Calculated properties

crystal & space group & system & theory & remark & lowest zone-centre optic mode frequency (negative when imaginary) [cm-1] \\
\hline
CoPt2Cu3 & #47 & - & GGA-PBEsol & - & 67.87 \\
TaCo2Cu & #225 & - & GGA-PBEsol & - & 187.4 \\
Ni2InCuSn4 & #164 & - & SevenNet-l3i5 (machine-learned potential) & - & 43.97 \\
AmOI & - & 2D slab & GGA-PBEsol & - & 50.77 \\
Sn4GaS8 & #216 & - & HSE & - & 48.70 \\
LiAuAl2Se4 & #121 & - & BLYP & - & 24.60 \\
Sr2PdGa3 & #187 & - & PET-MAD-S 1.6 (machine-learned potential) & - & 60.77 \\
CsNaZnS2 & C2/c & - & MACE-MPA-0+D3(BJ) (machine-learned potential) & - & 22.96 \\
Co8NiAg & #156 & - & EAM (force field) & - & 38.01 \\
Ru2Ir3Ag3 & #25 & - & SevenNet-l3i5 (machine-learned potential) & - & 47.91 \\
KBaAs & P-62m & - & PET-OMat-S (machine-learned potential) & - & 41.73 \\
Al4PAs3 & #38 & - & GGA-PBEsol & - & 70.71 \\
Ba4PtPd & C2/m & - & GGA-PBEsol & - & 36.75 \\
BeAg2GeS4 & #121 & - & PET-MAD-S 1.6 (machine-learned potential) & - & 48.63 \\
ZrNi2In5 & #139 & - & MACE-MPA-0 (machine-learned potential) & - & 56.65 \\
VNbO4 & #115 & - & PET-OMat-S (machine-learned potential) & - & -65.52 \\
RaAg2SiSe4 & #23 & - & PET-MAD-S 1.6 (machine-learned potential) & doubtful: it relaxed to a cell whose proportions differ from the given one's by over 8% & 35.18 \\
NbFe4Co & F-43m & - & GGA-PBEsol & - & 129.6 \\
ScAsS4 & #82 & - & r²SCAN & - & 79.06 \\
Ni6Ag2Sn4BiSb & #1 & - & PET-OMat-S (machine-learned potential) & - & 61.20 \\
KInSe & #63 & - & r²SCAN & - & 54.17 \\
Y2CrRu2 & Immm & - & GGA-PBEsol & - & 96.84 \\
La4Y4SnGe3S2 & #38 & - & MACE-MPA-0 (machine-learned potential) & - & -55.07 \\
Ir3CuAl6 & #156 & - & MACE-MPA-0 (machine-learned potential) & - & 65.85 \\
Ba2AgAuTe2F2 & #115 & - & SevenNet-l3i5 (machine-learned potential) & - & -27.05 \\
Fe5NiPt6 & #71 & - & SevenNet-l3i5 (machine-learned potential) & not the ground state & 28.25 \\
TiBiO3 & #221 & - & PET-OMat-S (machine-learned potential) & - & -86.05 \\
HfTi7N8O4 & #44 & - & MACE-MPA-0 (machine-learned potential) & - & 95.52 \\
PtMoS4 & #12 & - & GFN1-xTB (tight binding) & doubtful: it relaxed to a cell whose proportions differ from the given one's by over 8% & -193.4 \\
MgAu2SiSe4 & #121 & - & GGA-PBEsol & - & -29.19 \\
Sc4FeZn & #123 & - & MACE-MPA-0 (machine-learned potential) & - & 72.15 \\
C4H2N2O4 & #14 & at 6 GPa & SevenNet-0+D3(BJ) (machine-learned potential) & - & 112.7 \\